Simulation summary

shorted MIM structure with TiC(001) plates and a (001)-oriented P4mm BaTiO3 insulator, 16 cation planes thick, ending in TiO2 below and BaO above, rock-salt TiC strained to fit the film, abrupt single-domain model, polarized toward the top interface, at the interface that the polarization points away from | r²SCAN+rVV10 (remark: not checked against measurements; the electrode is strained by up to 8.2%) | area density of Ti···Ti contacts spanning the film–electrode interface: 25.4 per nm² | shortest Ti(film)–Ti(electrode) distance: 2.97 Å | avg. film-to-electrode Ti–Ti contact length: 2.98 Å